Computed values

Ge2SSe (space group R-3m)
functional: optB88-vdW
C33: 100.4 GPa
C44: 58.54 GPa
isotropic Poisson ratio (VRH): 0.200
longitudinal sound speed in the polycrystalline material: 4.947 km s⁻¹
transverse sound velocity vt of the polycrystalline aggregate: 3.030 km s⁻¹
θD from elastic constants: 354.5 K

magnesium cadmium zinc oxide (Mg2CdZnO4) (space group P4/mmm), (001) biaxial strain, ε = +3%
functional: DFT (LDA)
V/N: 10.7 A^3/atom

Pb2SSe (space group R3m)
functional: PET-OMat-S (machine-learned potential)
remark: doubtful: it relaxed to a cell whose proportions differ from the given one's by over 8%
enthalpy of formation: -0.41 eV atom⁻¹

Ge2VSbTe5 (space group P3m1), +1.6% biaxial strain in the (0001) plane, other dimensions held
functional: revPBE
density of states within about 0.2 eV of the Fermi energy: 0.439 states/eV per atom
spin polarisation in the vicinity of the Fermi level: 89.12 %
maximum spin magnetic moment on a single atom: 2.180 μB

CsCl-type cesium auride (space group Pm-3m)
functional: DFT (LDA)
remark: without LO-TO splitting
highest phonon wavenumber at q = 0 (without LO–TO splitting): 68 cm⁻¹

In3Ga5Te3Se5 (space group P3m1), (0001) biaxial strain, ε = -1.5%
functional: PBE+D3(BJ)
strain perpendicular to the (0001) plane: 0.938 %

iron cobalt lead silicide (Fe2Co4PbSi) (space group R-3m), (0001) biaxial strain, ε = +0.5%
functional: DFT-PBE
V/N: 12.8 A^3/atom

hafnium titanium silicide (HfTi3Si4) (space group P2_1/m)
functional: PET-OMAD-S (machine-learned potential)
enthalpy of formation: -0.85 eV atom⁻¹

indium aluminum antimonide (InAl2Sb3) (space group Cm)
functional: rSCAN
remark: doubtful: it includes the strain energy of another functional's geometry
relative energy taking the Cm atomic ordering with 50% unlike-species pairs as zero: 7.692 meV per atom

platinum tungsten selenide (PtWSe4) (space group P2/m)
functional: DFT (LDA)
remark: doubtful: it includes the strain energy of another functional's geometry
enthalpy of formation: -0.20 eV atom⁻¹

cubic STO
functional: DFT-PBE
lowest ω_opt(Γ) (< 0 if imaginary): -135.0 cm⁻¹
orientationally averaged electronic relative permittivity εr,∞: 6.355
lab value: electronic permittivity 6.1 (from refractive index squared)

potassium magnesium antimonide (KMgSb) (space group P4/nmm), (001) biaxial strain, ε = -1.5%
functional: rSCAN
strain-induced change in total energy: 2.647 meV per atom
half-trace of the in-plane stress tensor (compression negative): -0.885 GPa

Ca3Hf3Sn2C2 (space group P-4m2)
functional: SCAN
density of states within about 0.2 eV of the Fermi energy: 0.513 states/eV per atom

lithium indium tin oxide (LiInSnO4) (space group Pmc2_1)
functional: MACE-MPA-0 (machine-learned potential)
V/N: 12.1 A^3/atom

BaBiO2Cl (space group Cmcm), under biaxial strain of +2% in the (001) plane, other dimensions fixed
functional: DFT (LDA)
lowest ω_opt(Γ) (< 0 if imaginary): 72.18 cm⁻¹

lanthanum titanium aluminum oxide (La3Ti2AlO9) (space group P-3m1), sheared by +4.5% between the [0001] and [11-20] axes
functional: DFT-PBE
magnetic moment per atom: 0.05 μB/atom

scandium indium nitride (ScInN2) (space group R-3m), (0001) biaxial strain, ε = -1.2%
functional: DFT (LDA)
strain-induced change in total energy: 4.998 meV per atom
half-trace of the in-plane stress tensor (compression negative): -5.801 GPa

nickel titanium sulfide (NiTi2S4) (space group C2/m)
functional: PET-OMat-S (machine-learned potential)
V/N: 16.0 A^3/atom

ruthenium platinum nickel germanide (RuPtNi2Ge4) (space group Pm)
functional: DFT-PBEsol
density of states within about 0.2 eV of the Fermi energy: 0.350 states/eV per atom

Ba2ZrPbO6 (space group P4/mmm)
functional: MACE-MPA-0 (machine-learned potential)
remark: without LO-TO splitting
highest phonon wavenumber at q = 0 (without LO–TO splitting): 677 cm⁻¹

GaInAsSb (space group R3m), pressurized to 1 GPa
functional: DFT (r2SCAN)
remark: doubtful: so small a gap may close between the k-points
calculated E_gap: 0.02 eV

Sr2Ti2O3Se3 (space group Cmmm), pressurized to 4.5 GPa
functional: DFT-PBE
V/N: 17.9 A^3/atom

indium gallium oxide (InGaO3) (space group R-3), +1% strain applied along the [1-100] axis
functional: PET-OMat-S (machine-learned potential)
strain-induced change in total energy: 0.727 meV per atom
σ_uniaxial (tensile > 0): 2.012 GPa

intermetallic CoNiAl2 (space group Cmcm)
functional: MACE-MPA-0 (machine-learned potential)
V/N: 11.8 A^3/atom

LiMnS2 (space group C2/m)
functional: DFT-PBEsol
remark: not the ground state
magnetic moment per atom: 0.00 μB/atom

molybdenum rhenium tin sulfide (MoReSn2S8) (space group P3m1), (0001) biaxial strain, ε = +1.5%
functional: DFT (LDA)
density of states within about 0.4 eV of the Fermi energy: 0.244 states/eV per atom

tin monoselenide (SnSe) (space group P4/nmm)
functional: rev-vdW-DF2
remark: doubtful: the gap is so narrow that the bands may be crossed or inverted
calculated minimum direct band gap: 0.371 eV
lab value: SnSe (orthorhombic, Pnma): smallest direct gap 1.2 eV (300 K)

Si3GeSn2 (space group Cm), -1.5% uniaxial strain along [001]
functional: DFT-PBEsol
d_max from Sn to its first coordination shell: 2.748 Å
mean transverse strain ε_trans: 0.367 %

Ru2Co2NiSi10 (space group Cm)
functional: DFT-PBEsol
shortest Co nearest-neighbour distance: 2.277 Å
d_max from Co to its first coordination shell: 2.361 Å

manganese tin sulfide (Mn2SnS4) (space group Cmmm), (001) biaxial strain, ε = -1.2%
functional: PET-OMat-S (machine-learned potential)
strain-induced change in total energy: 1.732 meV per atom
half-trace of the in-plane stress tensor (compression negative): -1.163 GPa

gallium aluminum arsenide (GaAlAs2) (space group C2)
functional: GFN1-xTB (tight binding)
V/N: 22.8 A^3/atom

tin hafnium oxide (SnHf2O6) (space group C2)
functional: DFT-PBEsol
θD from elastic constants: 148.8 K